| Crystal | Space group | System | Theory | Strain energy per atom [meV per atom] | Tension-positive uniaxial stress [GPa] |
|---|---|---|---|---|---|
| β-tellurium trioxide | - | +3% [0001] uniaxial strain | DFT-r2SCAN | 7.088 | 6.842 |
| BaSr3Mg2As4 | Cm | +0.75% uniaxial strain along [001] | DFT-r2SCAN | 0.242 | 0.347 |